Simulation summary

r2SCAN+rVV10//rev-vdW-DF2 predicts that MoO2I2* + Zn* → MoO2I* + ZnI* on Mo(110) predosed to 14.3 Zn per nm² (1.12 nm² of surface per periodic cell) (remark: the same calculation in rev-vdW-DF2 missed its lab check on clean surfaces' barriers; an adsorbed state may be short-lived; it may split as it lands; no saddle, as the path falls straight to the products) has an energy of the proposed path's top above the separately adsorbed reactants of 0.21 eV.

RPBE//rev-vdW-DF2 predicts that the reaction Al(CH3)3* + CuI* → Al(CH3)3I* + Cu* on Al/Cu-terminated θ-CuAl2(101) (remark: the surface itself rearranges; no saddle was found on the path; further bonds break past the saddle) has an energy of the proposed path's top above the separately adsorbed reactants of 0.36 eV.

rev-vdW-DF2 predicts that the surface reaction HCl* + O* → OH* + Cl* on the Al/Rh-terminated RhAl(110) surface (remark: this method missed its lab check; no saddle, as the path falls straight to the products; the top lies below the separated reactants or products) has an energy of the proposed path's top above the separately adsorbed reactants of -0.09 eV.

RPBE//rev-vdW-DF2 predicts that Si2H6* + Br* → SiH3SiH2* + HBr* on ScSi(010) (axes c < a < b) with mixed Sc/Si termination (remark: no saddle, and the path may rise further) has an energy of the proposed path's top above the separately adsorbed reactants of 2.93 eV.

r2SCAN+rVV10//rev-vdW-DF2 predicts that the elementary step MoI4(ads) + SiI3(ads) → MoI3(ads) + SiI4(ads) on Mo/Si-terminated tetragonal MoSi2(110) (remark: the same calculation in rev-vdW-DF2 missed its lab check; close to its periodic image, so may depend on the cell's size; no saddle was found on the path; the top lies below the separated reactants or products) has an energy of the proposed path's top above the separately adsorbed reactants of 1.01 eV.